Task: estimate the a fit to the RPA's screening (on r2SCAN's bands) result for CdIn2GeN4 (space group I-42m).
Answer: reciprocal screening length 1.35 Å⁻¹

Task: estimate the r2SCAN result for ordered Ni3Cd0.5Zn0.5B2 (space group Cm).
Answer: average volume per atom 10 Å³/atom

Q: What does HSE06 give for RbMgWN3 (space group Cmcm)?
A: The calculated Eg (direct) is 1.85 eV.

Task: estimate the r2SCAN result for the NiCuZn2(102) surface (space group P4/mmm) (spin polarisation off).
Answer: surface energy σ 1.4 J/m^2

Task: estimate the r2SCAN result for Ba3Si2O7 (space group P63/mmc).
Answer: calculated Eg (direct) 3.53 eV

Q: What does G0W0@r2SCAN, before the exciton give for RaBa3SrO(O2)4 (space group I4mm)?
A: The calculated Eg (G0W0, no excitonic correction) is 4.12 eV.

Q: What does r2SCAN give for the Nb3Ag(310) surface (space group Pm-3n)?
A: The surface energy σ is 2.2 J/m^2.

Q: What does r2SCAN+rVV10 give for W3N4 (space group R-3m)?
A: The formation energy is -0.3 eV/atom.

Task: estimate the r2SCAN result for SmPd5Si (space group P4/mmm).
Answer: bulk modulus 151 GPa

Q: What does r2SCAN give for Ba2ZrNbO6 (space group R-3m)?
A: The formation energy is -3.2 eV/atom.

Q: What does r2SCAN give for Fe2Pt3Bi (space group I4/mmm)?
A: The mass density is 14.14 g/cc, the E_hull (compound itself excluded from the hull) is 33 meV/atom, the cohesive energy per atom is 5.05 eV/atom and the DOS at the Fermi level is 0.61 per eV per atom.

Q: What does r2SCAN give for GaMo3Te3 (space group P6_3/m)?
A: The net spin moment is 0.0 μ_B/atom.